Compound	Space group	System	Method	Remark	Formation enthalpy [eV]
Nb3SnS8	Imm2	neutral S vacancy (site 3 of 4), 24-atom cell, from the pure elements	GGA-PBE	doubtful: it includes the strain energy of another functional's geometry	2.1
Sb4SeTe5	No. 1	neutral vacancy on the Sb sublattice (V_{Sb}) (site 1 of 4), 30-atom cell, from the pure elements	DFT-LDA	doubtful: it includes the strain energy of another functional's geometry	1.5
BiSb3SeTe5	No. 8	neutral vacancy on the Te sublattice (V_{Te}) (site 3 of 5), 30-atom cell, from the pure elements	TPSS	doubtful: it includes the strain energy of another functional's geometry	1.2
Ti2NiCoO6	No. 146	neutral Co-on-Ti antisite (Co_{Ti}) (site 1 of 2), 40-atom cell, from the pure elements	GGA-PBEsol	not the ground state	6.1
GeSb2Se2Te2	-	neutral Ge-on-Sb antisite (Ge_{Sb}) (next to 6 Te) in a sheet, 28-atom cell, from the pure elements	RPBE	doubtful: it includes the strain energy of another functional's geometry	-0.1
Ga2InP3	No. 4	neutral vacancy on the P sublattice (V_{P}) (site 3 of 3), 24-atom cell, from the pure elements	PET-OMat-S (machine-learned potential)	-	3.0
PtHfSe2Te2	No. 156	neutral vacancy on the Pt sublattice (V_{Pt}), 24-atom cell, from the pure elements	DFT-LDA	doubtful: it includes the strain energy of another functional's geometry	3.1
ZrTiCN	No. 160	neutral vacancy on the Ti sublattice (V_{Ti}), 28-atom cell, from the pure elements	DFT-LDA	doubtful: it includes the strain energy of another functional's geometry	6.5
Cu2Mg	No. 227	neutral Cu-on-Mg antisite (Cu_{Mg}), 24-atom cell, Mg-rich	GGA-PBEsol	doubtful: it includes the strain energy of another functional's geometry	1.3
WNbS4	No. 187	neutral vacancy on the Nb sublattice (V_{Nb}), 24-atom cell, from the pure elements	PET-MAD-S 1.6 (machine-learned potential)	doubtful: it includes the strain energy of another functional's geometry	5.9
MgZnO2	I41/amd	neutral Mg vacancy, 32-atom cell, from the pure elements	GGA-PBEsol	-	7.2
NiCo2Fe3	No. 65	neutral vacancy on the Co sublattice (V_{Co}), 24-atom cell, from the pure elements	r2SCAN meta-GGA	doubtful: it includes the strain energy of another functional's geometry	1.9
KAuS	Cmcm	neutral Au interstitial, 24-atom cell, from the pure elements	r2SCAN+D3(BJ)-ATM+SOC	doubtful: it includes the strain energy of another functional's geometry	2.5
tetragonal SrTiO3	I4/mcm	neutral O vacancy (4-fold site), 40-atom cell, from the pure elements	MACE-MPA-0 (machine-learned potential)	-	4.8
Si2GeSn	P3m1	neutral Sn-on-Ge antisite, 36-atom cell, from the pure elements	MACE-MPA-0 (machine-learned potential)	-	0.1
Si3Ge2Sn	Imm2	neutral Si-on-Sn antisite, 30-atom cell, from the pure elements	GGA-PBEsol	-	-0.4
TiZrPb2O6	No. 25	neutral vacancy on the O sublattice (V_{O}) (next to 1 Zr), 30-atom cell, from the pure elements	GGA-PBE	doubtful: it includes the strain energy of another functional's geometry	4.9
W2MoGe2Si4	Imm2	neutral Si vacancy (next to 4 Ge, 1 Mo, 1 Si and 4 W), 27-atom cell, from the pure elements	PET-OMAD-S (machine-learned potential)	-	1.9
GeSiN2O	Cm	neutral O vacancy (next to 2 Ge), 30-atom cell, from the pure elements	PBE+D3(BJ)	doubtful: it includes the strain energy of another functional's geometry	3.0
face-centered cubic Pt	-	neutral interstitial H atom (H_{i}), 27-atom cell, from the pure elements	GGA-PBE	doubtful: it includes the strain energy of another functional's geometry	0.8
MgCdZn2O4	P3m1	neutral Mg vacancy, 32-atom cell, from the pure elements	PBEsol+D3(BJ)	doubtful: it includes the strain energy of another functional's geometry	8.8
ZnY2S4	No. 227	neutral Y-on-Zn antisite (Y_{Zn}), 28-atom cell, from the pure elements	DFT-LDA	doubtful: it includes the strain energy of another functional's geometry	-3.0
InAlAsBi	Pmm2	neutral Bi-on-Al antisite, 32-atom cell, from the pure elements	GGA-PBEsol	-	1.1
C49 TiSi2	-	neutral vacancy on the Ti sublattice (V_{Ti}), 30-atom cell, Si-rich	r2SCAN meta-GGA	doubtful: it includes the strain energy of another functional's geometry	1.3